Computed values

According to r2SCAN ΔSCF, a W atom (bonded to 1 O at 2.11 Å and 10 W at 2.63 to 3.19 Å; in the electrode's outer plane) in a stack of a-Al2O3 between two W(110) contacts (6.2 extra O/nm²) (remark: atoms' shifts narrowly missed their lab check; one small model of the interface; the stack has a lower, rebuilt form) has a Fermi-level-referenced W 4f7/2 binding energy (calibrated with one measured line) of 31.17 eV and a relative W 4f binding energy (mean line inside the electrode set to zero) of 0.06 eV.

At the r²SCAN level, amorphous-phase W39Si23N38 (no spin polarization, coordination shell cut off at Σr_cov + 0.45 Å) (remark: a learned potential made the glass) shows a partial coordination number of Si around W of 2.53 and a mean number of like neighbours per W atom of 7.44.

According to r2SCAN+rVV10, the reaction Si-F + NH3 → Si-NH2 + HF of one molecule with one Si-F bond in FSG (SiOF) with 7 at.% F (modeled as Si36F8O68) (at one 1.58 Å bond picked for a low transition state, with the attacked Si bonded to F at 1.58, O at 1.60, O at 1.61 and O at 1.62 Å, and the leaving F to Si at 1.58 Å, the 1st of 2 such, before the molecule comes) (remark: the glass is a bond-switching model) has a q_Bader(attacked Si) of 3.28 e and a net atomic charge of the leaving F from Bader analysis of -0.84 e.

According to r²SCAN, Mo(110)/bcc-Ta(110) (coincidence interface, interfacial solute: O) (lowest-energy interstitial site, 1 solute atom per 0.63 nm², 9:8 surface-cell match, 19.5° rotation, Ta strains of 1.1% and 1.1%) (remark: not checked against measurements; an idealized interface, with no sites tried inside the Ta; an atom of the conductor has entered the other material) has a segregation energy relative to an interstitial site in bulk Mo (negative = favorable segregation) of -2.62 eV.

At the scalar-relativistic r2SCAN level, an isolated system of two neutral argon atoms (most stable electronic state found) shows a highest occupied molecular orbital energy at a separation of 1 Å of -2.10 eV, a highest occupied molecular orbital energy at a separation of 1.1 Å of -2.67 eV, a highest occupied molecular orbital energy at a separation of 1.2 Å of -2.66 eV, a highest occupied molecular orbital energy at a separation of 1.3 Å of -2.40 eV, a highest occupied molecular orbital energy at a separation of 1.4 Å of -2.47 eV and a highest occupied molecular orbital energy at a separation of 1.5 Å of -2.32 eV.

At the ωB97X-D3(BJ) level, gaseous aniline⁺ (doublet, cation of: aniline) shows a N–H bond length of 1.012 Å, a N–C bond length of 1.327 Å, a shortest carbon–carbon bond length of 1.373 Å, a longest C–C bond of 1.439 Å and a C–H bond length of 1.094 Å.

At the PBEsol ΔSCF on r2SCAN+rVV10 geometries level, an F atom (no bond to the surface; accepting 4 H bonds from N) of reacted XeF2 (split into Xe (with no bond to the surface), F (with no bond to the surface) and F (on Si)) on β-Si3N4(0001) (6.0 NH2/nm², 6.0 NH/nm²) (adsorbate coverage of 0.67 per nm²) (remark: its lab check passed, but had no case like this; other products may be lower) shows an EB(F 1s) (adsorbate-free surface E_vac = 0, calibrated to one experimental line) of 685.59 eV.

According to r2SCAN-D4//PBE0-D3(BJ), the gas-phase reaction Al(CH3CH(CH2)CH3)2I → Al(CH3CH(CH2)CH3)2 + I (remark: not checked against measurements) has a ΔH_298K of reaction of 356.5 kJ mol⁻¹.

According to harmonic transition-state theory on rev-vdW-DF2, the reaction CH2NH2* → CH2* + NH2* on Si-terminated hexagonal MoSi2(10-11) (remark: this method missed its lab check on barriers) has a log10 of the reverse rate constant in s⁻¹ at 300 °C, per site at unit coverages of -6.4.

At the r²SCAN level, cleavage fracture on a (111) plane decorated with Y_Cu substitutional defects in copper (Cu) (Fm-3m, no. 225) (1 Y per 4 primitive in-plane unit cells (planar density 4.52 × 10¹⁴ cm⁻²), electrically neutral cell, fracture plane between layers initially 2.06 Å apart) (remark: not checked against measurements) shows a relaxed work of separation W_sep (both surfaces combined) of 1.641 J/m2.

According to a collision-limit estimate on r2SCAN-D4//PBE0-D3(BJ), the gas-phase reaction RhCp(CO)(PF3) → RhCp(CO) + PF3 (remark: not checked against measurements; the program warned about an electronic state; a ground state's spin is unsure) has a log10(k∞,max/s⁻¹) at 200 °C of -8.2, a log10(k∞,max/s⁻¹) at 300 °C of -3.4 and a log10(k∞,max/s⁻¹) at 400 °C of -0.1.

At the ωB97M-V//ωB97X-D3(BJ) level, the gas-phase dissociative electron attachment e⁻ + WOCl4(C2H4) → WOCl3(C2H4)⁻ + Cl (remark: not checked against measurements) shows a thermodynamic threshold energy at 0 K of -0.74 eV.

At the r²SCAN level, a Zn atom (bonded to 5 O; 3.56 Å from the defect) at interstitial H (charge +1; as a hydroxyl; nearest metals In at 2.5 Å, In at 2.7 Å, In at 2.7 Å, Zn at 2.8 Å and Zn at 3.0 Å) in amorphous 5:1:6 indium-gallium-zinc oxide (remark: such values missed their lab check; a learned potential made the glass) shows a ⁶⁷Zn NQCC (C_Q) of 14.5 MHz and an asymmetry parameter of the nuclear quadrupole interaction of 0.25.

At the scalar-relativistic r2SCAN level, a pair of neutral Ar and Rh atoms in vacuum (most stable electronic state found) shows an energy of the next electron configuration found above the lowest at 0.25 Å separation of 0.05 eV, an energy of the next electron configuration found above the lowest at 0.3 Å separation of 0.03 eV, an energy of the next electron configuration found above the lowest at 0.35 Å separation of 0.32 eV, an energy of the next electron configuration found above the lowest at 1 Å separation of 0.80 eV, an energy of the next electron configuration found above the lowest at 1.2 Å separation of 0.43 eV and an energy of the next electron configuration found above the lowest at 1.3 Å separation of 0.58 eV.

At the r2SCAN+rVV10 level, a free-standing (001) film of 10 cation layers cut from rutile (P42/mnm) TiO2 (at +2% biaxial strain, bare) (remark: this method missed its lab check) shows a cation layer 1–2 spacing change vs. bulk (layer 1 on the higher-E_vac side) of -44.8 %, a cation layer 2–3 spacing change vs. bulk (layer 1 on the higher-E_vac side) of 39.8 %, a cation layer 3–4 spacing change vs. bulk (layer 1 on the higher-E_vac side) of -29.2 %, a cation layer 4–5 spacing change vs. bulk (layer 1 on the higher-E_vac side) of 28.5 %, a cation layer 5–6 spacing change vs. bulk (layer 1 on the higher-E_vac side) of -25.3 % and a cation layer 6–7 spacing change vs. bulk (layer 1 on the higher-E_vac side) of 28.5 %.

At the r²SCAN level, interstitial hydrogen in low-density amorphous InGaZnO4 (4.75 g/cm³) (hydroxyl on Ga and In (O–metal distances 1.93 and 2.21 Å in that order), charge -1, closest O to H outside the hydroxyl at 2.91 Å) (remark: a learned potential made the glass; this method's wavenumbers just missed their lab check) shows an O-H stretching frequency in the harmonic approximation of 3784 cm-1, an O-H bond length of 0.965 Å and a net Bader charge of H of 0.59 e.

According to HSE06, O vacancy near the amorphous Al2O3/amorphous InGa3Zn2O8 interface (2.6 Å into the amorphous InGa3Zn2O8 from interface 1, total charge 0, reaction: the O vacancy + H2 → 2 H on its cations) (remark: one path at one site in one model; not checked against measurements) has a forward barrier height of 1.10 eV, a reverse reaction barrier of 1.28 eV and an energy of reaction (final minus initial state) of -0.18 eV.

At the RPBE on r2SCAN geometries level, the γ-line for a rigid shift of 1/2[1-11] on the (110) plane of tungsten disilicide (WSi2) (I4/mmm, no. 139) (interlayer gap 2.34 Å at the cut, pre-stretched by 3% along the slip-plane normal, stress held constant and its work counted) (remark: not checked against measurements) shows an unstable stacking fault energy γ_usf with in-plane relaxation also allowed of 1501 mJ/m².

At the rev-vdW-DF2 level, COOH* → CO2* + H* on Ir(211) shows a TS O···H distance (bond cleavage) of 1.42 Å, an abs(ν_imag) at the TS, rigid slab of 1533 cm-1, a net atomic Bader charges summed over the adsorbate in the transition state of -0.37 e and a ZPE correction to the forward barrier of -0.21 eV.

According to r2SCAN+rVV10, a free-standing (111) film of 5 cation layers cut from monoclinic (P21/c) ZrO2 (with 1 NH3 taken up on each face per 49 Å² cell) (remark: not checked against measurements) has an average M–NH3 bond length for surface NH3 coordinated to 1 cation of 2.34 Å, a net Bader charge averaged over surface NH3 units each bonded to 1 metal ion of 0.07 e, an average bond length of 2-fold coordinated surface O of 2.03 Å, a mean net Bader charge of surface O coordinated to 2 metal atoms of -1.29 e, an average bond length of 3-fold coordinated surface O of 2.16 Å and a mean net Bader charge of surface O coordinated to 3 metal atoms of -1.34 e.

At the r2SCAN+rVV10 level, wurtzite ZnO alloyed with Mg at 75% of the cation sites (relaxed lattice parameters and positions (zero stress), one Mg36Zn12O48 SQS, no configurational averaging) (remark: not checked against measurements) shows a longitudinal acoustic velocity along c (open circuit) of 7.49 km/s.

According to PBE0-D3(BJ)//ωB97X-D3(BJ), the gas-phase ion-pair formation e⁻ + SiMe2(NEtMe) → SiMe(NEtMe)⁺ + CH3⁻ + e⁻ (remark: not checked against measurements) has a thermodynamic threshold energy at 0 K of 9.51 eV.

According to r2SCAN+rVV10, CO2 adsorbed on bare monoclinic HfO2(-111) (coverage 0.76 per nm², intact) has a net QTAIM charge of the adsorbate of -0.20 e and a vacuum level shift ΔE_vac due to adsorption of 0.32 eV.

At the r²SCAN level, a Ga dangling bond (backed by three N) near the interface of HfO2 on GaN(0001) (0.7 Å into the GaN from interface 1, the Ga face, (0001), of GaN against HfO2, total charge 0, reaction: Ga• + H2 → Ga-H + H) (remark: one path at one site in one model; the end was held apart, and is no minimum; the released atom ends up bonded, not free; a doubtful saddle; no saddle lies above both ends; only H's modes are counted; not checked against measurements) shows a ZPE(TS) − ZPE(initial state), H isotope of -0.109 eV, a change in forward barrier height due to zero-point energy, deuterated of -0.077 eV, a zero-point energy correction to the reverse barrier for hydrogen of 0.000 eV, a ΔZPE of the reverse barrier with deuterium of 0.000 eV, a reaction-energy shift from zero-point motion for ¹H of -0.109 eV and a ΔE_ZPE (reaction, D) of -0.077 eV.